At the r2SCAN molecular dynamics level, one impact of a neutral 25 eV Xe atom on Si(100)-(2×1), with one Cl on each dimer atom (incident along the normal, on a line that passes 1.91 Å from Si 1.2 Å below the top and 0.14 Å from Si 2.5 Å below the top, slab at 0 K) (remark: one trajectory, not a mean) shows a maximum depth d$_{max}$ of Xe below the topmost host atom (negative above it) of 3.53 Å, a smallest projectile–Cl internuclear distance during the collision of 2.76 Å, a smallest projectile–Si internuclear distance during the collision of 2.20 Å, a maximum recoil energy E$_r$,max of Si slab atoms of 4.10 eV and a maximum recoil energy E$_r$,max of Cl slab atoms of 0.76 eV.